compound  space group  case  functional  maximum phase-matched effective nonlinear coefficient at 1064 nm [pm/V]  phase-matched second-harmonic figure of merit d_eff²/n³ at a fundamental wavelength of 1064 nm [pm²/V²]  Kurtz–Perry effective NLO coefficient d_KP at a fundamental wavelength of 1064 nm [pm/V]  max. d_SHG (all polarizations parallel, λ = 1064 nm) [pm/V]
monoclinic PbIO₃F  Pm, monoclinic  wavelength: 1064  at 1064 nm, r2SCAN carried to HSE06's gap by Miller's rule  1.54  0.34  1.92  3.93
monoclinic LiBH₄  Cc, monoclinic  wavelength: 1064  at 1064 nm, r2SCAN carried to HSE06's gap by Miller's rule  0.00  0.00  0.30  0.64